Calculated properties

Formula; Space group; Theory; Remark; Formation enthalpy [eV per atom]
Pb5ZnS5Te; Cm; r2SCAN; -; -0.6
CdHg₂Zn₂S₅; I-4m2, tetragonal; LDA; doubtful: it includes the strain energy of another functional's geometry; -0.6
MoZr₂Se₃Te₃; Cm, monoclinic; BEEF-vdW; not the ground state; -0.7
TiTa₃Zr₂N₆; R32, rhombohedral; r2SCAN; -; -1.6